Calculated properties

r2SCAN predicts that monoclinic CoCrVO₅ [C2/c] has a formation enthalpy of -2.10 eV per atom.

r2SCAN+rVV10 gives triclinic TlMg₂Br₆ [P1̄] a formation enthalpy of -1.32 eV per atom.